DFT results

bare (10$\bar{1}$0) surface of wurtzite ZnO, reaction Zn* + 2 Hhfac(g) → Zn vacancy holding 2 H + Zn(hfac)2(g) at a top Zn atom (originally bonded to 3 O), 1.34 nm² surface cell; ωB97M-V//r2SCAN+rVV10 (remark: r2SCAN+rVV10 missed its lab check on which materials etch; a structure isn't fully relaxed); energy change of the overall reaction per etched atom: -1.20 eV
ScF$_3$ (100) facet at its site of sixfold coordination, reaction Sc* + 3 F* + 3 SiCl4(g) → Sc vacancy + ScCl3(g) + 3 SiFCl3(g) at a top Sc atom (originally bonded to 6 F), 1.62 nm² surface cell; HSE06-D3(BJ)//r2SCAN+rVV10 (remark: r2SCAN+rVV10 missed its lab check on which materials etch; includes a rearrangement of the surface; the vacancy's form may be peculiar to r2SCAN+rVV10); energy change of the overall reaction per etched atom: 4.00 eV
bulk crystalline NiCl$_2$ in R-3m, etch reaction NiCl2(s) + Hdmae(g) → NiCl(dmae)(g) + HCl(g) (dmae = 2-dimethylaminoethoxide); ωB97M-V//r2SCAN+rVV10 (remark: only r2SCAN+rVV10 has a lab check's verdict); energy change of the overall reaction per etched atom: 2.32 eV
LaF$_3$ surface with (0001) orientation, reaction La* + 3 F* + 2 pyridine(g) → La vacancy + LaF3(py)2(g) (py = pyridine) at a top La atom (originally bonded to 9 F), 1.33 nm² surface cell; RPBE//r2SCAN+rVV10 (remark: not checked against measurements); energy change of the overall reaction per etched atom: 1.73 eV
MgCl$_2$ surface with (10$\bar{1}$4) orientation, reaction Mg* + 2 Cl* + 2 NMe3(g) → Mg vacancy + MgCl2(NMe3)2(g) at a top Mg atom (originally bonded to 5 Cl), 1.56 nm² surface cell; rev-vdW-DF2//r2SCAN+rVV10 (remark: not checked against measurements); energy change of the overall reaction per etched atom: 0.65 eV
HfF4(100) with one added HfF4 unit, reaction Hf* + 4 F* + 3 HCl(g) → HfFCl3(g) + 3 HF(g) at the added Hf atom (originally bonded to 6 F), 1.52 nm² cell; rev-vdW-DF2//r2SCAN+rVV10 (remark: r2SCAN+rVV10 missed its lab check on which materials etch); energy change of the overall reaction per etched atom: 2.02 eV
anatase TiO$_2$(101) covered with 10.3 F per nm², reaction Ti* + 4 F* + 2 Al(CH3)3(g) → Ti vacancy + TiF2(CH3)2(g) + 2 AlF(CH3)2(g) at a top Ti atom (originally bonded to 4 O and 2 F), 1.16 nm² surface cell; r2SCAN+rVV10 (remark: this method missed its lab check on which materials etch); energy change of the overall reaction per etched atom: 3.66 eV
AlOF (amorphous), reaction Al* + 3 F* + 3 H(Me2amd)(g) → Al vacancy + Al(Me2amd)3(g) + 3 HF(g) (Me2amd = N,N'-dimethylacetamidinate) at a top Al atom (originally bonded to 4 F and 2 O), surface: rebuilt, cell area: 1.39 nm²; HSE06-D3(BJ)//r2SCAN+rVV10 (remark: r2SCAN+rVV10 missed its lab check on which materials etch; one site of one small amorphous model); energy change of the overall reaction per etched atom: 6.01 eV